{"formula": "tetragonal La2Ir4NiGe3", "sg": "P-4m2", "case": "Pt_Ir center (site 2 of 3), sublattice concentration 1/12", "xc": "DFT-HSE06", "mean density of states in a window of roughly ±0.4 eV centred on EF [states/eV per atom]": 0.443}
{"formula": "cubic PdNiSb", "sg": "F-43m", "case": "Pb_Sb center, sublattice concentration 1/8", "xc": "BEEF-vdW", "mean density of states in a window of roughly ±0.4 eV centred on EF [states/eV per atom]": 0.741}
{"formula": "Y3Cu2Al", "sg": "P4/mmm", "xc": "MN15-L", "mean density of states in a window of roughly ±0.4 eV centred on EF [states/eV per atom]": 0.775}
{"formula": "orthorhombic CrInSe3", "sg": "Cmc21", "xc": "PBEsol+DMFT", "computed band gap [eV]": 0.71}
{"formula": "Sc8As3Te3Se", "sg": "R-3m", "case": "neutral Te vacancy, 30-atom cell, from the pure elements", "xc": "DFT-r2SCAN", "energy of formation [eV]": 3.64}
{"formula": "hexagonal LaPtPdIn", "sg": "P63mc", "case": "(10-10)-oriented surface, thickness t = 8.0 Å", "xc": "DFT-r2SCAN", "mean density of states in a window of roughly ±0.2 eV centred on EF [states/eV per atom]": 0.536}
{"formula": "trigonal Zr2NiAu3Al2", "sg": "P3m1", "case": "Ti_Zr center (next to 6 Al, 7 Au and 1 Ni), 12.5% Ti doping", "xc": "DFT-r2SCAN", "mean density of states in a window of roughly ±0.4 eV centred on EF [states/eV per atom]": 0.470}
{"formula": "MgLaSn6", "sg": "P4/mmm", "case": "neutral Mg-on-La antisite, 32-atom cell", "xc": "DFT-PBEsol", "mean density of states in a window of roughly ±0.4 eV centred on EF [states/eV per atom]": 0.469}
{"formula": "Ga4Se3S", "sg": "Cm", "case": "sheet, 2 layers", "xc": "r2SCAN+D3(BJ)", "remark": "doubtful", "conduction-band effective mass [m_0]": 0.33}
{"formula": "trigonal ordered InP0.75As0.25", "sg": "P3m1", "xc": "DFT-r2SCAN", "unit-cell parameter a [angstrom]": 4.203, "unit-cell edge length c [angstrom]": 27.62}
{"formula": "monoclinic Ca8RhAg2", "sg": "C2/m", "case": "(100)-oriented surface, thickness t = 8.7 Å", "xc": "DFT-HSE06", "work function [eV]": 2.84}
{"formula": "Zr3C2N", "case": "(10-10)-oriented slab, film thickness ~8 Å, {211}-oriented with respect to the parent cubic axes, O in place of the outermost C", "xc": "TM", "work function [eV]": 3.59}
{"formula": "hexagonal Sc3Zr", "sg": "P-6m2", "case": "(11-20)-oriented surface, thickness t = 6.5 Å", "xc": "DFT-HSE06", "work function [eV]": 3.20}
{"formula": "tetragonal AgHg2BSe4", "sg": "I-4", "case": "Ga_Hg center (site 1 of 2), sublattice concentration 1/8", "xc": "DFT-r2SCAN", "unit-cell parameter a [angstrom]": 5.921, "unit-cell edge length c [angstrom]": 10.93, "⟨dNN⟩ (dopant site, 4-fold coordination) [angstrom]": 2.465, "volume change per atom [%]": -0.827}
{"formula": "ordered GaTe0.375Se0.625", "case": "As_Se center (site 1 of 5) in a sheet, 10% As doping", "xc": "DFT-PBEsol", "cell spin magnetic moment [μ_B]": 1, "highest spin moment of any atom [μ_B]": 0.189}
{"formula": "tetragonal YRhBC", "sg": "P4/nmm", "case": "neutral Rh_i center, supercell size: 32 atoms", "xc": "DFT-HSE06", "mean density of states in a window of roughly ±0.4 eV centred on EF [states/eV per atom]": 0.332}